## Zn2CaAs2 [No. 164]
DFT (r2SCAN) results
Ca rms displacement ⟨u²⟩^(1/2) per Cartesian component at 0 K: 5.3 pm
Ca rms displacement ⟨u²⟩^(1/2) per Cartesian component at room temperature: 9.9 pm
Zn rms displacement ⟨u²⟩^(1/2) per Cartesian component at 0 K: 4.8 pm
Zn rms displacement ⟨u²⟩^(1/2) per Cartesian component at room temperature: 10.6 pm
As rms displacement ⟨u²⟩^(1/2) per Cartesian component at 0 K: 4.1 pm
As rms displacement ⟨u²⟩^(1/2) per Cartesian component at room temperature: 8.8 pm

## TlDyP2Se6 [P21]
DFT (r2SCAN) results
Tl rms displacement ⟨u²⟩^(1/2) per Cartesian component at 0 K: 4.7 pm
Tl rms displacement ⟨u²⟩^(1/2) per Cartesian component at room temperature: 16.9 pm

## magnesium difluoride [No. 60]
DFT (r2SCAN) results
F rms displacement ⟨u²⟩^(1/2) per Cartesian component at 0 K: 5.8 pm
F rms displacement ⟨u²⟩^(1/2) per Cartesian component at room temperature: 8.8 pm
Mg rms displacement ⟨u²⟩^(1/2) per Cartesian component at 0 K: 4.9 pm
Mg rms displacement ⟨u²⟩^(1/2) per Cartesian component at room temperature: 7.5 pm

## gamma-dicalcium germanate
DFT (r2SCAN) results
O rms displacement ⟨u²⟩^(1/2) per Cartesian component at 0 K: 5.7 pm
O rms displacement ⟨u²⟩^(1/2) per Cartesian component at room temperature: 8.7 pm
Ca rms displacement ⟨u²⟩^(1/2) per Cartesian component at 0 K: 4.7 pm
Ca rms displacement ⟨u²⟩^(1/2) per Cartesian component at room temperature: 8.4 pm
Ge rms displacement ⟨u²⟩^(1/2) per Cartesian component at 0 K: 3.6 pm
Ge rms displacement ⟨u²⟩^(1/2) per Cartesian component at room temperature: 7.1 pm

## SrB2Se6 [No. 36]
DFT (r2SCAN) results
B rms displacement ⟨u²⟩^(1/2) per Cartesian component at 0 K: 6.1 pm
B rms displacement ⟨u²⟩^(1/2) per Cartesian component at room temperature: 12.7 pm
Se rms displacement ⟨u²⟩^(1/2) per Cartesian component at 0 K: 4.7 pm
Se rms displacement ⟨u²⟩^(1/2) per Cartesian component at room temperature: 13.5 pm
Sr rms displacement ⟨u²⟩^(1/2) per Cartesian component at 0 K: 5.3 pm
Sr rms displacement ⟨u²⟩^(1/2) per Cartesian component at room temperature: 16.0 pm

## 2H-molybdenum(IV) selenide [No. 194]
DFT (r2SCAN) results
Se rms displacement ⟨u²⟩^(1/2) per Cartesian component at 0 K: 3.7 pm
Se rms displacement ⟨u²⟩^(1/2) per Cartesian component at room temperature: 7.5 pm
Mo rms displacement ⟨u²⟩^(1/2) per Cartesian component at 0 K: 3.2 pm
Mo rms displacement ⟨u²⟩^(1/2) per Cartesian component at room temperature: 6.7 pm

## SnMg2SiP4 [No. 82]
DFT (r2SCAN) results
Mg rms displacement ⟨u²⟩^(1/2) per Cartesian component at 0 K: 6.0 pm
Mg rms displacement ⟨u²⟩^(1/2) per Cartesian component at room temperature: 10.7 pm
Si rms displacement ⟨u²⟩^(1/2) per Cartesian component at 0 K: 4.9 pm
Si rms displacement ⟨u²⟩^(1/2) per Cartesian component at room temperature: 8.5 pm
P rms displacement ⟨u²⟩^(1/2) per Cartesian component at 0 K: 5.1 pm
P rms displacement ⟨u²⟩^(1/2) per Cartesian component at room temperature: 9.2 pm

## Al7YN8 [No. 8]
DFT (r2SCAN) results
N rms displacement ⟨u²⟩^(1/2) per Cartesian component at 0 K: 4.9 pm
N rms displacement ⟨u²⟩^(1/2) per Cartesian component at room temperature: 6.3 pm
Al rms displacement ⟨u²⟩^(1/2) per Cartesian component at 0 K: 4.3 pm
Al rms displacement ⟨u²⟩^(1/2) per Cartesian component at room temperature: 5.9 pm
Y rms displacement ⟨u²⟩^(1/2) per Cartesian component at 0 K: 3.4 pm
Y rms displacement ⟨u²⟩^(1/2) per Cartesian component at room temperature: 6.3 pm

## InCuTeS [No. 9]
DFT (r2SCAN) results
Te rms displacement ⟨u²⟩^(1/2) per Cartesian component at 0 K: 3.9 pm
Te rms displacement ⟨u²⟩^(1/2) per Cartesian component at room temperature: 10.5 pm

## Ga2BaSe4 [No. 66]
DFT (r2SCAN) results
Ga rms displacement ⟨u²⟩^(1/2) per Cartesian component at 0 K: 4.5 pm
Ga rms displacement ⟨u²⟩^(1/2) per Cartesian component at room temperature: 11.2 pm
Se rms displacement ⟨u²⟩^(1/2) per Cartesian component at 0 K: 4.5 pm
Se rms displacement ⟨u²⟩^(1/2) per Cartesian component at room temperature: 11.4 pm
Ba rms displacement ⟨u²⟩^(1/2) per Cartesian component at 0 K: 4.3 pm
Ba rms displacement ⟨u²⟩^(1/2) per Cartesian component at room temperature: 12.2 pm

## HfZrO4 [P-4m2]
DFT (r2SCAN) results
O rms displacement ⟨u²⟩^(1/2) per Cartesian component at 0 K: 5.5 pm
O rms displacement ⟨u²⟩^(1/2) per Cartesian component at room temperature: 8.2 pm
Zr rms displacement ⟨u²⟩^(1/2) per Cartesian component at 0 K: 3.3 pm
Zr rms displacement ⟨u²⟩^(1/2) per Cartesian component at room temperature: 6.5 pm
Hf rms displacement ⟨u²⟩^(1/2) per Cartesian component at 0 K: 2.9 pm
Hf rms displacement ⟨u²⟩^(1/2) per Cartesian component at room temperature: 6.6 pm

## YBi(PO4)2 [I-4m2]
DFT (r2SCAN) results
O rms displacement ⟨u²⟩^(1/2) per Cartesian component at 0 K: 5.8 pm
O rms displacement ⟨u²⟩^(1/2) per Cartesian component at room temperature: 9.0 pm
P rms displacement ⟨u²⟩^(1/2) per Cartesian component at 0 K: 3.9 pm
P rms displacement ⟨u²⟩^(1/2) per Cartesian component at room temperature: 6.6 pm
Y rms displacement ⟨u²⟩^(1/2) per Cartesian component at 0 K: 3.5 pm
Y rms displacement ⟨u²⟩^(1/2) per Cartesian component at room temperature: 6.9 pm

## Ag2GaBS4 [I-4]
DFT (r2SCAN) results
Ag rms displacement ⟨u²⟩^(1/2) per Cartesian component at 0 K: 5.3 pm
Ag rms displacement ⟨u²⟩^(1/2) per Cartesian component at room temperature: 15.6 pm

## PbSr2BaF8 [No. 139]
DFT (r2SCAN) results
F rms displacement ⟨u²⟩^(1/2) per Cartesian component at 0 K: 6.7 pm
F rms displacement ⟨u²⟩^(1/2) per Cartesian component at room temperature: 11.4 pm
Sr rms displacement ⟨u²⟩^(1/2) per Cartesian component at 0 K: 4.0 pm
Sr rms displacement ⟨u²⟩^(1/2) per Cartesian component at room temperature: 8.8 pm
Ba rms displacement ⟨u²⟩^(1/2) per Cartesian component at 0 K: 3.6 pm
Ba rms displacement ⟨u²⟩^(1/2) per Cartesian component at room temperature: 8.8 pm

## titanium trisulphide [No. 11]
DFT (r2SCAN) results
S rms displacement ⟨u²⟩^(1/2) per Cartesian component at 0 K: 5.2 pm
S rms displacement ⟨u²⟩^(1/2) per Cartesian component at room temperature: 9.6 pm
Ti rms displacement ⟨u²⟩^(1/2) per Cartesian component at 0 K: 4.2 pm
Ti rms displacement ⟨u²⟩^(1/2) per Cartesian component at room temperature: 7.9 pm

## alpha-AlF3 [R-3c]
DFT (r2SCAN) results
F rms displacement ⟨u²⟩^(1/2) per Cartesian component at 0 K: 5.7 pm
F rms displacement ⟨u²⟩^(1/2) per Cartesian component at room temperature: 8.5 pm
Al rms displacement ⟨u²⟩^(1/2) per Cartesian component at 0 K: 4.1 pm
Al rms displacement ⟨u²⟩^(1/2) per Cartesian component at room temperature: 6.1 pm

## alpha-diarsenic triselenide
DFT (r2SCAN) results
As rms displacement ⟨u²⟩^(1/2) per Cartesian component at 0 K: 4.7 pm
As rms displacement ⟨u²⟩^(1/2) per Cartesian component at room temperature: 12.9 pm
Se rms displacement ⟨u²⟩^(1/2) per Cartesian component at 0 K: 4.9 pm
Se rms displacement ⟨u²⟩^(1/2) per Cartesian component at room temperature: 13.6 pm

## Ga3AlSb4 [P-43m]
DFT (r2SCAN) results
Al rms displacement ⟨u²⟩^(1/2) per Cartesian component at 0 K: 5.4 pm
Al rms displacement ⟨u²⟩^(1/2) per Cartesian component at room temperature: 10.3 pm
Ga rms displacement ⟨u²⟩^(1/2) per Cartesian component at 0 K: 4.5 pm
Ga rms displacement ⟨u²⟩^(1/2) per Cartesian component at room temperature: 10.4 pm
Sb rms displacement ⟨u²⟩^(1/2) per Cartesian component at 0 K: 3.8 pm
Sb rms displacement ⟨u²⟩^(1/2) per Cartesian component at room temperature: 9.6 pm

## In4AsP3 [P-43m]
DFT (r2SCAN) results
P rms displacement ⟨u²⟩^(1/2) per Cartesian component at 0 K: 4.9 pm
P rms displacement ⟨u²⟩^(1/2) per Cartesian component at room temperature: 9.2 pm
As rms displacement ⟨u²⟩^(1/2) per Cartesian component at 0 K: 4.1 pm
As rms displacement ⟨u²⟩^(1/2) per Cartesian component at room temperature: 9.3 pm
In rms displacement ⟨u²⟩^(1/2) per Cartesian component at 0 K: 4.0 pm
In rms displacement ⟨u²⟩^(1/2) per Cartesian component at room temperature: 9.8 pm

## chalcopyrite zinc silicon diphosphide
DFT (r2SCAN) results
Si rms displacement ⟨u²⟩^(1/2) per Cartesian component at 0 K: 4.7 pm
Si rms displacement ⟨u²⟩^(1/2) per Cartesian component at room temperature: 7.4 pm
P rms displacement ⟨u²⟩^(1/2) per Cartesian component at 0 K: 4.6 pm
P rms displacement ⟨u²⟩^(1/2) per Cartesian component at room temperature: 7.6 pm
Zn rms displacement ⟨u²⟩^(1/2) per Cartesian component at 0 K: 4.5 pm
Zn rms displacement ⟨u²⟩^(1/2) per Cartesian component at room temperature: 9.1 pm

## Al2Ca5Sb6 [No. 55]
DFT (r2SCAN) results
Al rms displacement ⟨u²⟩^(1/2) per Cartesian component at 0 K: 5.6 pm
Al rms displacement ⟨u²⟩^(1/2) per Cartesian component at room temperature: 10.5 pm
Ca rms displacement ⟨u²⟩^(1/2) per Cartesian component at 0 K: 5.5 pm
Ca rms displacement ⟨u²⟩^(1/2) per Cartesian component at room temperature: 10.9 pm
Sb rms displacement ⟨u²⟩^(1/2) per Cartesian component at 0 K: 4.0 pm
Sb rms displacement ⟨u²⟩^(1/2) per Cartesian component at room temperature: 9.9 pm

## AuGeAs [C2]
DFT (r2SCAN) results
Ge rms displacement ⟨u²⟩^(1/2) per Cartesian component at 0 K: 4.0 pm
Ge rms displacement ⟨u²⟩^(1/2) per Cartesian component at room temperature: 8.7 pm
As rms displacement ⟨u²⟩^(1/2) per Cartesian component at 0 K: 3.9 pm
As rms displacement ⟨u²⟩^(1/2) per Cartesian component at room temperature: 8.4 pm
Au rms displacement ⟨u²⟩^(1/2) per Cartesian component at 0 K: 3.3 pm
Au rms displacement ⟨u²⟩^(1/2) per Cartesian component at room temperature: 8.5 pm

## ordered Ga0.5Al1.5O3 [No. 148]
DFT (r2SCAN) results
O rms displacement ⟨u²⟩^(1/2) per Cartesian component at 0 K: 4.7 pm
O rms displacement ⟨u²⟩^(1/2) per Cartesian component at room temperature: 5.8 pm
Al rms displacement ⟨u²⟩^(1/2) per Cartesian component at 0 K: 4.1 pm
Al rms displacement ⟨u²⟩^(1/2) per Cartesian component at room temperature: 5.5 pm
Ga rms displacement ⟨u²⟩^(1/2) per Cartesian component at 0 K: 3.4 pm
Ga rms displacement ⟨u²⟩^(1/2) per Cartesian component at room temperature: 5.3 pm

## BaGe7P12 [No. 148]
DFT (r2SCAN) results
P rms displacement ⟨u²⟩^(1/2) per Cartesian component at 0 K: 5.0 pm
P rms displacement ⟨u²⟩^(1/2) per Cartesian component at room temperature: 9.0 pm
Ge rms displacement ⟨u²⟩^(1/2) per Cartesian component at 0 K: 4.1 pm
Ge rms displacement ⟨u²⟩^(1/2) per Cartesian component at room temperature: 8.7 pm
Ba rms displacement ⟨u²⟩^(1/2) per Cartesian component at 0 K: 5.0 pm
Ba rms displacement ⟨u²⟩^(1/2) per Cartesian component at room temperature: 15.4 pm

## CdCuAgSiS4 [No. 82]
DFT (r2SCAN) results
Ag rms displacement ⟨u²⟩^(1/2) per Cartesian component at 0 K: 5.4 pm
Ag rms displacement ⟨u²⟩^(1/2) per Cartesian component at room temperature: 16.0 pm
Cd rms displacement ⟨u²⟩^(1/2) per Cartesian component at 0 K: 4.7 pm
Cd rms displacement ⟨u²⟩^(1/2) per Cartesian component at room temperature: 13.0 pm

## MgSrBaTeO6 [No. 216]
DFT (r2SCAN) results
O rms displacement ⟨u²⟩^(1/2) per Cartesian component at 0 K: 6.0 pm
O rms displacement ⟨u²⟩^(1/2) per Cartesian component at room temperature: 9.5 pm
Mg rms displacement ⟨u²⟩^(1/2) per Cartesian component at 0 K: 4.9 pm
Mg rms displacement ⟨u²⟩^(1/2) per Cartesian component at room temperature: 7.1 pm
Sr rms displacement ⟨u²⟩^(1/2) per Cartesian component at 0 K: 4.4 pm
Sr rms displacement ⟨u²⟩^(1/2) per Cartesian component at room temperature: 9.4 pm

## MgSiAsP [No. 9]
DFT (r2SCAN) results
As rms displacement ⟨u²⟩^(1/2) per Cartesian component at 0 K: 4.3 pm
As rms displacement ⟨u²⟩^(1/2) per Cartesian component at room temperature: 9.2 pm

## Mg3ZnO4 [Cm]
DFT (r2SCAN) results
O rms displacement ⟨u²⟩^(1/2) per Cartesian component at 0 K: 5.4 pm
O rms displacement ⟨u²⟩^(1/2) per Cartesian component at room temperature: 7.8 pm
Mg rms displacement ⟨u²⟩^(1/2) per Cartesian component at 0 K: 4.9 pm
Mg rms displacement ⟨u²⟩^(1/2) per Cartesian component at room temperature: 7.7 pm
Zn rms displacement ⟨u²⟩^(1/2) per Cartesian component at 0 K: 4.2 pm
Zn rms displacement ⟨u²⟩^(1/2) per Cartesian component at room temperature: 8.1 pm

## AlGaAg2Se4 [No. 82]
DFT (r2SCAN) results
Ag rms displacement ⟨u²⟩^(1/2) per Cartesian component at 0 K: 5.6 pm
Ag rms displacement ⟨u²⟩^(1/2) per Cartesian component at room temperature: 18.5 pm

## cubic rubidium magnesium trifluoride
DFT (r2SCAN) results
F rms displacement ⟨u²⟩^(1/2) per Cartesian component at 0 K: 6.2 pm
F rms displacement ⟨u²⟩^(1/2) per Cartesian component at room temperature: 9.5 pm
Mg rms displacement ⟨u²⟩^(1/2) per Cartesian component at 0 K: 5.0 pm
Mg rms displacement ⟨u²⟩^(1/2) per Cartesian component at room temperature: 7.6 pm
Rb rms displacement ⟨u²⟩^(1/2) per Cartesian component at 0 K: 4.4 pm
Rb rms displacement ⟨u²⟩^(1/2) per Cartesian component at room temperature: 9.3 pm

## tellurium-I
DFT (r2SCAN) results
Te rms displacement ⟨u²⟩^(1/2) per Cartesian component at 0 K: 4.4 pm
Te rms displacement ⟨u²⟩^(1/2) per Cartesian component at room temperature: 12.6 pm

## α-SnSe [Pnma]
DFT (r2SCAN) results
Se rms displacement ⟨u²⟩^(1/2) per Cartesian component at 0 K: 4.7 pm
Se rms displacement ⟨u²⟩^(1/2) per Cartesian component at room temperature: 12.2 pm
Sn rms displacement ⟨u²⟩^(1/2) per Cartesian component at 0 K: 4.6 pm
Sn rms displacement ⟨u²⟩^(1/2) per Cartesian component at room temperature: 13.3 pm